crystal  space group  case  method  remark  result
single Ir-for-Ti substitution 4.2 Å under the Al-terminated (110) face of γ-phase TiAl  -  indexed on the four-atom unit cell  rev-vdW-DF2  this method missed its lab check on pure metals  substitution energy (Ir taken from solid Ir, Ti returned to solid Ti) -0.48 eV
gaseous HfBr(NMe2)  -  name: bromo(dimethylamido)hafnium  binary-encounter-Bethe (BEB) theory on G0W0 levels//ωB97X-D3(BJ)  not checked against measurements; the spin-orbit correction may lower a closed shell slightly too much  total electron-impact ionization cross section at 8 eV 0.646 Å²; total electron-impact ionization cross section at 10 eV 1.66 Å²; total electron-impact ionization cross section at 12 eV 3.13 Å²; total electron-impact ionization cross section at 15 eV 5.79 Å²; total electron-impact ionization cross section at 20 eV 9.91 Å²; total electron-impact ionization cross section at 30 eV 15.0 Å²
2H-tungsten disulphide  P6_3/mmc  vacancy–C defect pair (V_W–C_S), 2H polytype, at the measured lattice, charge -2, C1 symmetry, local vibrational mode: the 4th highest of 4, mostly of atoms other than the defect's C, in a phonon gap  r2SCAN  its lab check passed, but had no case like this  harmonic wavenumber 284 cm-1; harmonic wavenumber (¹³C in place of ¹²C at the defect's C) 284 cm-1
amorphous 3:1:1 indium-gallium-zinc oxide  -  Zn atom (bonded to 3 O; to 4 O without the defect; 2.48 Å from the defect) at an O vacancy (charge 0; the missing O was bonded to 3 In and 1 Zn; nearest metals In at 2.0 Å, In at 2.1 Å, Zn at 2.5 Å, In at 2.7 Å and Zn at 2.9 Å)  r2SCAN  such values missed their lab check; a learned potential made the glass; it may ionize in a larger cell  quadrupole coupling C_Q of ⁶⁷Zn 42.6 MHz; field-gradient asymmetry η 0.19
gaseous SiH3(Me-amd)  -  name: (N,N'-dimethylacetamidinato)silane  binary-encounter-Bethe (BEB) theory on G0W0 levels//ωB97X-D3(BJ)  this method missed its lab check  peak total electron-impact ionization cross section 20.1 Å²
As–As bonded As dangling bond with two further Ga back-bonds, close to the Al2O3-on-As-terminated GaAs(001) interface  -  1.2 Å into the GaAs from interface 1, the upper As-terminated (001) face of GaAs against Al2O3, total charge 0, reaction: As-H → bare As + H in a nearby bond  r2SCAN  one path at one site in one model; not checked against measurements  forward barrier 1.03 eV
isolated Ag adatom on clean m-HfO2(-111)  -  -  transition-state theory on rev-vdW-DF2 with r2SCAN+rVV10's prefactor  the same calculation in r2SCAN+rVV10 missed its lab check on barriers  rate per path of hopping in the easiest direction (25 °C) 1.2e+08 s⁻¹; rate per path of hopping in the easiest direction (100 °C) 8.5e+08 s⁻¹; rate per path of hopping in the easiest direction (250 °C) 8.2e+09 s⁻¹; rate per path of hopping in the easiest direction (400 °C) 2.9e+10 s⁻¹
aqueous-phase reaction of NH2O⁻ with SiH(SiH3)F-SiH3 (Si cluster model) that breaks the Si-Si bond  -  plus 3 explicit H2O, etchant conc. 1 M, proceeding associatively  r2SCAN-D4/SMD//B3LYP-D4  this method missed its lab check  Gibbs energy of the reactant complex relative to the separated reactants (25 °C) 21.8 kJ/mol; Gibbs energy of the first intermediate relative to the separated reactants (adduct, 25 °C) -33.8 kJ/mol; Gibbs energy of the second intermediate relative to the separated reactants (with the bond broken and a new group on the center, 25 °C) 16.1 kJ/mol; Gibbs energy of the third transition state relative to the separated reactants (Si-O forms, 25 °C) 25.0 kJ/mol; Gibbs energy of the third intermediate relative to the separated reactants (with the bond broken and a new group on the center, 25 °C) 16.9 kJ/mol; Gibbs energy of the product complex relative to the separated reactants (25 °C) -123.8 kJ/mol